Simulation summary

BaLa2O4 (space group Fd-3m), interstitial H by derived from HSE06, and from the study of a defect (r2SCAN, against HSE06's band edges) => formation energy of H⁺ at hydrogen's donor level 1.63 eV
monoclinic Ba2Bi2O5 (space group P21/c, monoclinic), interstitial H atom by derived from HSE06, and from the study of a defect (r2SCAN, against HSE06's band edges, with one trapped carrier's self-interaction removed), and from the study of a defect (r2SCAN, against HSE06's band edges) => formation energy of H⁺ at hydrogen's donor level 1.15 eV
monoclinic RaSi3O7 (space group P21, monoclinic), interstitial H atom by derived from HSE06, and from the study of a defect (r2SCAN, against HSE06's band edges) => formation energy of H⁺ at hydrogen's donor level 1.95 eV
tetragonal BaAu2O4 (space group I41/a, tetragonal), interstitial H atom by derived from HSE06, and from the study of a defect (r2SCAN, against HSE06's band edges) => formation energy of H⁺ at hydrogen's donor level 1.36 eV